{"formula": "Sr4As2O", "sg": "P4/nmm", "case": "(0 0 1) face", "xc": "DFT-r2SCAN", "VBM depth below vacuum [eV]": 3.10}